First-principles data

formula & space group & case & method & theoretical band-gap energy [eV] & experimental value \\
\hline
Sr$_{2}$ThS$_{3}$ & C2/m, #12 & - & DFT-r2SCAN & 0.00 & - \\
LiSrSb & Pnma, #62 & start: r²SCAN & GW (G0W0@r²SCAN) & 1.62 & - \\
LiIr$_{2}$Sb & I4/mmm, #139 & - & DFT-r2SCAN & 0.00 & - \\
half-Heusler LiMgBi & - & - & DFT-r2SCAN & 1.08 & band gap = 0.4 eV (antifluorite type) \\
Y$_{2}$CdZn$_{2}$Si & P3m1, #156 & - & DFT-r2SCAN & 0.00 & - \\
ZrTi2S6 & C2/m & - & DFT-HSE06 & 1.09 & - \\
InGaPS & P-3m1, #164 & - & DD-RSH-CAM with spin-orbit coupling & 1.47 & - \\
GaTe$_{4}$(NH$_{2}$) & P1, #1 & - & HSE06+D3 & 1.42 & - \\